Simulation summary

Calculations on Al₂B₃N₅ (No. 119) with DFT-HSE06 yield a theoretical width of the largest electronic gap close to EF of 3.767 eV and a theoretical energy of the lowest unoccupied state relative to the highest occupied state of 3.767 eV.

With DFT-PBEsol, we obtain for Ag₂BeSiTe₂Se₂ (No. 5) a volume per atom of 24.4 Å^3/atom.

Calculations on the (100) face of NiNbSi (No. 129) (7.1 Å film) with DFT-HSE06 (remark: doubtful: it includes the strain energy of another functional's geometry) yield a surface energy σ of 2.89 J/m2.

With DFT-PBEsol, we obtain for RhW₂Ti₃ (No. 123) a volume per atom of 15.1 Å^3/atom.

Calculations on Al₂NiTa (No. 123) with SevenNet-l3i5 (machine-learned potential) yield a GH of 35.15 GPa, an aggregate Young's modulus Y (VRH) of 97.23 GPa, a stiffness matrix element C11 of 178.4 GPa, a stiffness matrix element C12 of 139.9 GPa, a stiffness matrix element C13 of 121.7 GPa and a stiffness matrix element C33 of 144.9 GPa.

With DFT-PBEsol, we obtain for the (110) face of AlFeMnW (No. 216) (4.1 Å film) a work function φ of 4.85 eV.

With DFT-r2SCAN, we obtain for La₈Sb₄AsS₃ (No. 12) a formation energy per atom of -1.88 eV atom⁻¹.

Calculations on a neutral Pd-site vacancy (v_Pd) (site 2 of 5) in GaPd₁₄V (No. 123) (32-atom cell) with DFT-r2SCAN yield an average outward displacement of the defect's nearest neighbors of -0.039 angstrom and a greatest distance moved by any host atom of 0.058 angstrom.

Calculations on an Er atom occupying a Sr lattice site (ErSr) (8-fold site) in HfSrO₃ (No. 63) (1 in 8) with DFT-PBEsol yield a lattice parameter along the a axis of 8.065 angstrom, a cell parameter along the b axis of 8.160 angstrom and a unit cell dimension c of 8.167 angstrom.

Calculations on a Br atom occupying an O lattice site (BrO) (site 2 of 6) in ZrSc₃O₆ (No. 11) (1 in 24) with DFT-HSE06 yield a density of electronic states g(E) within roughly 0.4 eV on either side of the Fermi level of 0.063 states/eV per atom.

With DFT-PBEsol, we obtain for WScF₆ (No. 225) a density of electronic states g(E) within roughly 0.4 eV on either side of the Fermi level of 0.902 states/eV per atom.

With DD-r2SCANH, we obtain for a Bi atom occupying a Se lattice site (BiSe) in Mg₂SeTe (No. 160) (1 in 16) a theoretical energy of the lowest unoccupied state relative to the highest occupied state of 1.957 eV, a total spin moment ms of the cell of 1 μB and a highest spin moment of any atom of 0.335 μB.

With DFT-r2SCAN, we obtain for Ta₄PbCd₃O₁₄ (No. 166) a formation energy per atom of -2.54 eV atom⁻¹.

With DFT-HSE06, we obtain for a Lu atom occupying an Y lattice site (LuY) in In₃Sc₃Y₂N₈ (No. 12) (1 in 4) a ΔE_sub of -0.23 eV.

With DFT-PBEsol, we obtain for the (110) face of InCuPtMg (No. 216) (9.0 Å film) (remark: doubtful) a work function φ of 4.14 eV.

Calculations on the (100) surface of Mg5La2Sc (I4/mmm) (10.0 Å film) with DFT-r2SCAN (remark: doubtful: the cells may differ in a second way, such as a distortion that only some of them made, so their differences needn't come from the stated change) yield a work function φ of 3.46 eV.

With DFT-r2SCAN, we obtain for a Cl atom occupying an I lattice site (ClI) in Tl₆SI₄ (No. 128) (1 in 16) a lattice parameter along the a axis of 9.293 angstrom, a unit cell dimension c of 9.761 angstrom, a doped-site bond distance d_avg, averaged over the 6 nearest neighbours of 3.290 angstrom and a lattice volume change on a per-atom basis of -1.288 %.

With DFT-PBEsol, we obtain for BaSbO₃ (No. 12) a median photon energy of the optical transitions of 4.484 eV.

With WC, we obtain for a Sn atom occupying a Ga lattice site (SnGa) in a sheet of GaIn₃Se₃S (1 in 4) (remark: doubtful: it includes the strain energy of another functional's geometry) a ΔE_sub of 1.20 eV.

Calculations on neutral antisite Ge on the Si sublattice (GeSi) in MoGeSi (No. 129) (24-atom cell) with DFT-r2SCAN yield an average outward displacement of the defect's nearest neighbors of 0.023 angstrom and a greatest distance moved by any host atom of 0.024 angstrom.

With r2SCAN+D3(BJ), we obtain for the (11-20) surface of MgMoN2 (P63/mmc) (5.8 Å film) a work function φ of 3.35 eV.

Calculations on Mg2HfTiP2N2 (P-1) with DFT-PBEsol yield a density of electronic states g(E) within roughly 0.4 eV on either side of the Fermi level of 0.129 states/eV per atom and an E_mix (ref. Mg₂HfTiN₄ and Mg₂HfTiP₄, both P-1) of 415.5 meV atom⁻¹.

With DFT-PBEsol, we obtain for Cu₂MgBa (No. 166) (remark: without LO-TO splitting) an ω_max(Γ) of 288 cm⁻¹.

With DFT-HSE06, we obtain for the (010) surface of In2Ga2BAs5 (Cm) (7.9 Å film) a mean nearest-neighbour (NN) spacing of 2.323 angstrom, a film thickness t from the outermost nuclear positions of 6.980 angstrom and a minimum distance between any two atoms of 2.039 angstrom.